{"formula": "rhombohedral Rh₂Ni₃", "sg": "R3̄m", "xc": "DFT-r2SCAN", "plasma frequency ωp [eV]": 6.73, "RMS Fermi velocity [×10⁵ m/s]": 4.70, "figure of merit ρ0λ [×10⁻¹⁶ Ω m²]": 5.94, "minimum plasma frequency [eV]": 5.50, "ħω_p (max) [eV]": 7.26, "resistivity scaling figure of merit ρλ for the best axis [×10⁻¹⁶ Ω m²]": 5.10}
{"formula": "InAlS2", "sg": "C2/m", "xc": "r2SCAN+rVV10", "incompressibility [GPa]": 25}
{"formula": "tetragonal SnZn₂Ir₄Ti", "sg": "P4/mmm", "xc": "DFT-r2SCAN", "bare Drude plasma energy [eV]": 3.80, "smallest principal value of unscreened ħω_p [eV]": 3.34, "lowest plasmon frequency [eV]": 18.98, "absorptance averaged over the solar spectrum in the opaque limit [%]": 47, "visible transmittance T_vis at a film thickness of 10 nm [%]": 17, "spectral width of the indefinite-permittivity range [eV]": 0.00}
{"formula": "stannite HgCu₂SiTe₄", "sg": "I4̄2m", "xc": "r2SCAN+rVV10 shifted to the HSE06 gap", "calculated absorption edge offset above Eg [eV]": 0.08, "direct absorption onset at α = 10 μm⁻¹ [eV]": 1.80, "direct contribution to the absorption coefficient at 589 nm [per μm]": 23, "ideal solar cell efficiency for a 0.5 μm thick absorber with direct absorption only [%]": 26.1}